r2SCAN gives Rb2BeH4 in Pnma an electron mass (along b) of 0.59 m_e, an electron mass (along a) of 0.65 m_e and an electron mass (along c) of 1.8 m_e. r2SCAN+rVV10 predicts that Ag2ReBr6 in R-3 has an electron mass (in the ab plane) of 2.0 m_e and an electron mass (along c) of 6.2 m_e. r2SCAN+U gives CaMo2O(PO4)2 in Pnma an electron mass (along b) of 0.80 m_e and an electron mass (along c) of 13 m_e. r2SCAN predicts that Li2CaUSe4 in P2/m has an electron mass (along c) of 2.0 m_e and an electron mass (along b) of 2.3 m_e. r2SCAN+U gives LaCrRuO6 in P-1 an electron mass (at 7° from a) of 23 m_e and an electron mass (at 14° from the normal to the ab plane) of 41 m_e. r2SCAN predicts that SrAgCuSe2 in C2/m has an electron mass (along b) of 0.13 m_e, an electron mass (at 3° from c) of 0.19 m_e and an electron mass (at 3° from the normal to the bc plane) of 0.26 m_e. r2SCAN+rVV10 predicts that C16H13Cl2N3S in C2/c has an electron mass (at 7° from the normal to the ab plane) of 2.1 m_e, an electron mass (along b) of 4.2 m_e and an electron mass (at 7° from a) of 21 m_e. r2SCAN gives monoclinic Nb12WO33 an electron mass (along b) of 0.44 m_e, an electron mass (at 18° from the normal to the ab plane) of 2.0 m_e and an electron mass (at 18° from a) of 3.2 m_e. r2SCAN predicts that Mg2Co3CrS8 in R-3m has an electron mass (in the ab plane) of 0.79 m_e and an electron mass (along c) of 0.91 m_e. r2SCAN predicts that CaAg(SeO4)2 in C2/m has an electron mass (at 2° from the normal to the bc plane) of 13 m_e and an electron mass (along b) of 22 m_e. r2SCAN gives BaZrO3 in R-3c an electron mass (in the ab plane) of 0.56 m_e and an electron mass (along c) of 0.55 m_e. r2SCAN predicts that Y3Si6N11 in P4bm has an electron mass (in the ab plane) of 3.0 m_e and an electron mass (along c) of 1.9 m_e. r2SCAN predicts that KScSnF6 in P3 has an electron mass (in the ab plane) of 1.2 m_e and an electron mass (along c) of 2.0 m_e. r2SCAN gives Li4P2O7 in C2/c an electron mass (at 2° from [101]) of 0.58 m_e and an electron mass (across that direction) of 0.65 m_e. r2SCAN predicts that AgCoS2 in R3m has an electron mass (in the ab plane) of 0.44 m_e and an electron mass (along c) of 0.42 m_e. r2SCAN predicts that Be3N2 in P63/mmc has an electron mass (in the ab plane) of 0.45 m_e and an electron mass (along c) of 0.25 m_e. r2SCAN+rVV10 gives Cs2AcNpSe4 in P2/m an electron mass (along b) of 0.41 m_e, an electron mass (at 7° from a) of 0.48 m_e and an electron mass (at 7° from the normal to the ab plane) of 0.68 m_e. r2SCAN gives BaGaIrO6 in P312 an electron mass (in the ab plane) of 17 m_e and an electron mass (along c) of 42 m_e. r2SCAN gives SrZn(SeO4)2 in R-3 an electron mass (in the ab plane) of 0.45 m_e and an electron mass (along c) of 0.57 m_e. r2SCAN gives ScTaO4 in C2/c an electron mass (at 11° from c) of 0.92 m_e, an electron mass (at 11° from the normal to the bc plane) of 1.5 m_e and an electron mass (along b) of 3.1 m_e. r2SCAN+rVV10 gives C14H12N2O in P-1 an electron mass (at 11° from [10−1]) of 3.6 m_e, an electron mass (at 11° from [101]) of 4.6 m_e and an electron mass (at 9° from the normal to the ac plane) of 19 m_e. r2SCAN+rVV10 gives BiMnIn2S6 in P21/m an electron mass (along b) of 0.72 m_e and an electron mass (at 10° from the normal to the ab plane) of 29 m_e. r2SCAN+U gives ZnMo8O10 in I41 an electron mass (in the ab plane) of 4.5 m_e and an electron mass (along c) of 49 m_e. r2SCAN gives K5InMo4O16 in C2/c an electron mass (at 3° from c) of 2.6 m_e, an electron mass (along b) of 19 m_e and an electron mass (at 3° from the normal to the bc plane) of 22 m_e. r2SCAN+rVV10 predicts that Tl2InSbBr6 in R3 has an electron mass (in the ab plane) of 1.7 m_e and an electron mass (along c) of 0.89 m_e. r2SCAN+U gives MgCo4O8 in R3m an electron mass (in the ab plane) of 1.9 m_e. r2SCAN+U predicts that Li4CoPoO6 in C2 has an electron mass (at 4° from [101]) of 0.62 m_e, an electron mass (along b) of 0.95 m_e and an electron mass (at 5° from [10−1]) of 1.0 m_e. r2SCAN+rVV10 predicts that CsK2ScCl6 in R3 has an electron mass (along c) of 22 m_e. r2SCAN+rVV10 predicts that 3R-MoTe2 in R3m has an electron mass (in the ab plane) of 0.65 m_e and an electron mass (along c) of 0.62 m_e. r2SCAN+U+rVV10 predicts that RbTl2MoCl8 in P2/m has an electron mass (along c) of 1.0 m_e, an electron mass (along b) of 2.2 m_e and an electron mass (normal to the bc plane) of 15 m_e. r2SCAN gives MgGa2O4 in P4122 an electron mass (in the ab plane) of 0.31 m_e and an electron mass (along c) of 0.31 m_e. r2SCAN+rVV10 predicts that C12H12CdO6 in C2/c has an electron mass (at 3° from c) of 2.9 m_e, an electron mass (along b) of 6.5 m_e and an electron mass (at 3° from the normal to the bc plane) of 17 m_e.